First-principles data

formula	space group	system	experiment	functional	remark	result
hexagonal cobalt metal (Co)	P6$_{3}$/mmc, no. 194	(40-41) face, miscut from (10-10), no reconstruction, short first interlayer spacing on the terrace, lowest-energy step-edge termination (PBEsol), minimum coordination number 8 at Co	Co (phase not stated): mean surface energy 1.95 J/m² (at melting point)	GGA-PBEsol	not checked against measurements	surface formation energy 2.80 J/m^2
T-phase (P42/nmc) Hf$_{0.5}$Zr$_{0.5}$O$_{2}$ (100) film with 7 layers of metal ions and vacuum on both sides	-	bare slab with cations ordered in alternating Hf and Zr planes, Miller indices for a 3.6 × 3.6 × 5.2 Å cell	-	r2SCAN on r2SCAN+rVV10 geometries	not checked against measurements; it may have no barrier to the lower form; only metastable	surface formation energy (mean of both faces) 1.67 J/m^2
a free-standing (111) film of 5 cation layers cut from cubic (fluorite, Fm-3m) CeO2	-	with 3 NH3 taken up on each face per 51 Å² cell	-	r2SCAN on r2SCAN+rVV10 geometries	not checked against measurements	surface formation energy (mean of both faces, relative to the crystal and free NH3 at 0 K) 0.38 J/m^2; ΔE vs. bulk cubic (Fm-3m) fluorite plus isolated NH$_{3}$ at 0 K 120.9 meV per cation; reaction energy per NH$_{3}$ taken up by the bare film (negative if exothermic) -0.491 eV
Pbcn HfO$_{2}$ (111) slab in vacuum (5 cation layers)	-	2 adsorbed H$_{2}$O per face per 48 Å² surface unit cell, indices based on a 4.9 × 5.7 × 5.2 Å unit cell	-	one-shot HSE06 on r2SCAN+rVV10 orbitals and geometries	the same calculation in r2SCAN+rVV10 missed its lab check; it may have no barrier to the lower form; only metastable	surface formation energy (mean of both faces, relative to the crystal and free H2O at 0 K) 0.25 J/m^2